First-principles data

At the r2SCAN on HSE06 geometries level, the Ge_Al-Ca_Al complex in α-aluminium oxide (charge +1, spin 1/2, about C1 symmetry, nucleus: Al with 6 O at 1.80 to 2.01 Å, 1.99 Å from the atom with the most spin) shows a ∫(ρ↑ − ρ↓) dV over the atom's Voronoi cell of -0.006 electrons.
At the DD-PBE0 on HSE06 geometries level, Au_Zr in baddeleyite (zirconium oxide) (charge -2, spin 1/2, about C1 symmetry, nucleus: Au with 4 O at 2.06 to 2.22 Å, part of the defect and with the most spin) shows a ∫(ρ↑ − ρ↓) dV over the atom's Voronoi cell of 0.538 electrons.
At the DD-PBE0 on HSE06 geometries level, the O_i-Ge_La complex in A-type lanthanum(III) oxide (charge 0, spin 1/2, about C1 symmetry, nucleus: La with 8 O at 2.39 to 2.82 Å, 2.82 Å from the atom with the most spin, mean of 2 alike) (remark: this charge is never the stable one) shows a ∫(ρ↑ − ρ↓) dV over the atom's Voronoi cell of -0.007 electrons.
At the PBEsol on HSE06 geometries level, the V_O-Zr_Hf complex in hafnium dioxide (HfO2) (Pca21, #29) (charge +1, spin 1/2, on the O site with 3 Hf at a mean 2.10 Å, about C1 symmetry, nucleus: Hf with 6 O at 2.03 to 2.18 Å, 3.88 Å from the atom with the most spin) (remark: the electron may be partly the host's own) shows a ∫(ρ↑ − ρ↓) dV over the atom's Voronoi cell of 0.179 electrons.
At the PBEsol on HSE06 geometries level, the Be_Si-Al_Si complex in 4H-carborundum (4H polytype, charge -1, spin 1, on the hexagonal site of Si and the hexagonal site of Si, about C1 symmetry, nucleus: Si with 4 C at 1.84 to 1.90 Å, 1.87 Å from the atom with the most spin) (remark: the ground state is unsure) shows a ∫(ρ↑ − ρ↓) dV over the atom's Voronoi cell of 0.010 electrons.
According to DD-PBE0 on HSE06 geometries, the V_P-N_P complex in zinc-blende indium monophosphide (F-43m, #216) (charge 0, spin 1/2, about C1 symmetry, nucleus: In with 4 P at 2.56 to 2.57 Å, 4.27 Å from the atom with the most spin) (remark: this charge is never the stable one) has a ∫(ρ↑ − ρ↓) dV over the atom's Voronoi cell of 0.014 electrons.
According to r2SCAN on HSE06 geometries, Mo_C in carbon (C) (Fd-3m, #227) (charge 0, spin 1, about Td symmetry, nucleus: C with 4 C at 1.54 to 1.56 Å, 2.96 Å from the atom with the most spin, mean of 12 alike) has a ∫(ρ↑ − ρ↓) dV over the atom's Voronoi cell of 0.002 electrons.
According to DD-PBE0 on HSE06 geometries, Mg on Al's site next to Si on Al's site in wurtzite AlN (P63mc) (charge +1, spin 1/2, about C1 symmetry, nucleus: Al with 4 N at 1.89 to 1.90 Å, 2.87 Å from the atom with the most spin) has a ∫(ρ↑ − ρ↓) dV over the atom's Voronoi cell of -0.004 electrons.
At the DD-PBE0 on HSE06 geometries level, Fe on Ga's site next to Sn on Ga's site in wurtzite GaN (P63mc) (charge +1, spin 5/2, about Cs symmetry, nucleus: Fe with 4 N at 1.95 to 1.99 Å, part of the defect and with the most spin) shows a ∫(ρ↑ − ρ↓) dV over the atom's Voronoi cell of 4.064 electrons.
According to r2SCAN on HSE06 geometries, Ga on Hf's site next to Sc on Hf's site in HfZrO4 (Pc) (polar orthorhombic phase, Hf and Zr in alternate (001) planes, charge -1, spin 1/2, about C1 symmetry, nucleus: Sc with 7 O at 2.05 to 2.41 Å, part of the defect, 2.41 Å from the atom with the most spin) (remark: this charge is never the stable one) has a ∫(ρ↑ − ρ↓) dV over the atom's Voronoi cell of -0.008 electrons.
According to PBEsol on HSE06 geometries, the Se_Si-S_Si complex in diamond cubic elemental silicon (charge +1, spin 1/2, about C3v symmetry, nucleus: Si with 4 Si at 2.35 to 2.37 Å, 3.79 Å from the atom with the most spin, mean of 6 alike) (remark: probably depends on the cell's size; sensitive to the k-mesh) has a ∫(ρ↑ − ρ↓) dV over the atom's Voronoi cell of 0.009 electrons.
At the hybrid DFT (HSE06) level, As_Ga in zinc-blende gallium monophosphide (charge -1, spin 1/2, about C3v symmetry, nucleus: P with 3 Ga at 2.33 to 2.35 Å and 1 As at 2.42 Å, 2.42 Å from the atom with the most spin, mean of 3 alike) shows a ∫(ρ↑ − ρ↓) dV over the atom's Voronoi cell of 0.129 electrons, a s-projected spin magnetization within the atom's PAW sphere of 0.006 electrons, a p-projected spin magnetization within the atom's PAW sphere of 0.063 electrons and an atomic d spin population ρd (PAW sphere) of 0.002 electrons.